Within HSE06, substitutional iron on the indium site (FeIn) in bixbyite In2O3 (S6-symmetric In site, charge +1, 4 unpaired electrons) is found to have a Fe–O distance to the 4 nearest O neighbors of 1.93 Å, a spring constant along the Fe–O axis for each of the 4 nearest O atoms of 4.1 eV/Å², a 5th to 6th shortest Fe–O interatomic distance of 2.14 Å and a k_stretch(Fe–O) for the 5th–6th nearest O of -0.3 eV/Å².